Computed values

AgZn2AlSe4 (silver zinc aluminum selenide) (I-42m) by DFT-HSE06 => net spin moment 0.00 Bohr magnetons per atom
ordered In0.5Ga0.5Se (R3m) by DFT-r2SCAN => net spin moment 0.00 Bohr magnetons per atom
TiSeS2 (P21/m) by rev-vdW-DF2 => net spin moment 0.00 Bohr magnetons per atom
KAuAl2Te3Se (I41/acd) by DFT-r2SCAN => net spin moment 0.00 Bohr magnetons per atom
Cs4NaSn8TeI3Cl16 (P1) by HSEsol => net spin moment 0.00 Bohr magnetons per atom
Zr3TiSbTe3 (P-6m2) by DFT-r2SCAN => net spin moment 0.00 Bohr magnetons per atom
Al4Si3N8 (P3m1) by DFT-r2SCAN => net spin moment 0.00 Bohr magnetons per atom
KCu2Te2 (potassium copper telluride) (I4/mmm) by DFT-r2SCAN => net spin moment 0.00 Bohr magnetons per atom
YScZr2N4 (yttrium scandium zirconium nitride) (P4/mmm) by DFT-r2SCAN => net spin moment 0.00 Bohr magnetons per atom
Cs6SBr (C2/m) by optB86b-vdW => net spin moment 0.00 Bohr magnetons per atom
LiUCo2B8 (Pmc21) by DFT-r2SCAN => net spin moment 0.23 Bohr magnetons per atom
ZnGa2SiN4 (I-4) by DFT-HSE06 => net spin moment 0.00 Bohr magnetons per atom
Li2GaGeO3N (P21) by DFT-HSE06 => net spin moment 0.00 Bohr magnetons per atom
LaMn2Ge2 (lanthanum manganese germanide) (I4/mmm) by DFT-r2SCAN => net spin moment 0.00 Bohr magnetons per atom [expt.: saturation moment per atom 0.62 μB (single crystal, 0 K, magnetization)]
LiLuMo2O8 (I-4) by DFT-r2SCAN => net spin moment 0.00 Bohr magnetons per atom
MgNbO3 (R3c) by DFT-r2SCAN => net spin moment 0.20 Bohr magnetons per atom
HfMn2Si2 (hafnium manganese silicide) (I4/mmm) by DFT-r2SCAN => net spin moment 0.88 Bohr magnetons per atom
ordered MgSe0.2S0.8 (I4/mmm) by DFT-r2SCAN => net spin moment 0.00 Bohr magnetons per atom
Na5Ca2SF2 (P-3m1) by DFT-r2SCAN => net spin moment 0.00 Bohr magnetons per atom
intermetallic SmPd4Ag4 (I4/mmm) by DFT-r2SCAN (remark: 4f moments left out) => net spin moment 0.00 Bohr magnetons per atom
NiCoO2 (nickel cobalt oxide) (R-3m) by r²SCAN+U => net spin moment 0.25 Bohr magnetons per atom
ScTi3N3 (scandium titanium nitride) (Cm) by DFT-r2SCAN => net spin moment 0.00 Bohr magnetons per atom
Ra2N (radium nitride) (R-3m) by optB86b-vdW => net spin moment 0.00 Bohr magnetons per atom
Sr2LaO3 (strontium lanthanum oxide) (P-3m1) by r²SCAN+rVV10 => net spin moment 0.00 Bohr magnetons per atom